Computed values

compound; space group; theory; directionally averaged hole effective mass (harmonic mean) [mₑ]
ordered BeZnS0.5Te1.5; P-4m2, tetragonal; PBEsol+D3; 0.272
PbTi2SnO6; Amm2, orthorhombic; DFT-LDA; 0.579